First-principles data

crystal  space group  system  method  remark  result
Si(100)-p(2×2) (bare surface, buckled dimers)  -  methylsilane adsorbed, 1.18 nm² cell, gas at 10 Pa  transition-state theory on r2SCAN+rVV10  -  log10 of the fractional coverage of physisorbed or chemisorbed intact molecules in equilibrium with the gas at 250 °C, not counting reactions -6.1
F loss from CH₃F⁺ to give CH₃⁺ in the gas phase  -  -  ωB97M-V//ωB97X-D3(BJ)  not checked against measurements  fragmentation energy at 0 K 2.18 eV
amorphous InGaZnO4  -  O atom (bonded to 1 Ga and 2 Zn; 3.46 Å from the defect) at an O vacancy (charge +2; the missing O was bonded to 1 Ga and 2 Zn; nearest metals Zn at 2.3 Å, Zn at 3.0 Å, Ga at 3.4 Å, Zn at 3.5 Å and Ga at 3.6 Å)  LAK on r2SCAN geometries  such values missed their lab check; a learned potential made the glass; includes a lasting rearrangement of the glass  nuclear quadrupole coupling constant C_Q of ¹⁷O 3.82 MHz
zinc-blende SiGe  F4̄3m  vacancy–phosphorus defect pair (Va_Si–P_Ge), an ordered alloy, in its lowest form at each charge  r2SCAN  not checked against measurements  minimum principal component of the elastic dipole tensor for q = 0 (positive = expansive) -19.9 eV; median of the three elastic dipole tensor eigenvalues for the defect with charge 0 (positive when the crystal tends to expand) -8.0 eV; highest principal component of the elastic dipole tensor, P_max (charge state 0, positive for expansion of the host) 1.6 eV
single Ir atom on freestanding graphene with a divacancy whose 4 edge carbons each bind a single H  -  -  RPBE on r2SCAN+rVV10 geometries  not checked against measurements; leaving the opening costs more; a lower state that displaces an atom of the sheet isn't counted  activation energy for penetration of the sheet from its lowest-energy site 1.74 eV
β-Si₃N₄  -  phosphorus–phosphorus defect pair (P_Si–P_Si), charge +1, spin 1/2, about C1 symmetry, nucleus: Si with 4 N at 1.72 to 1.73 Å, 2.89 Å from the atom with the most spin  PBEsol on HSE06 geometries  this charge is never the stable one  spin-up minus spin-down electron count in the atom's Voronoi cell 0.034 electrons
gas-phase dissociative ionization e⁻ + HNEt2 → CH3CH2NHCH2 + CH3⁺ + 2 e⁻  -  parent molecule: diethylamine  r2SCAN-D4//ωB97X-D3(BJ)  -  thermochemical threshold Eth(0 K) 13.27 eV
amorphous In-Ga-Zn oxide (In:Ga:Zn = 3:2:1)  -  In atom (with a share of the trapped electrons; neighbours O at 2.23, 2.23, 2.24 and 2.38 Å; nearest metal In at 2.81 Å; 4.25 Å from the defect) at interstitial H (charge -1; as a hydroxyl; nearest metals Zn at 2.3 Å, Ga at 2.5 Å, In at 2.7 Å, In at 2.7 Å and In at 2.7 Å)  r2SCAN  a learned potential made the glass; it may ionize in a larger cell; metals trap two of the electrons, and in HSE06 such forms are almost never as stable as charge +1; includes a lasting rearrangement of the glass  gain ΔNs in sphere-integrated s-state occupation, referenced to the same atom in the defect-free system 0.16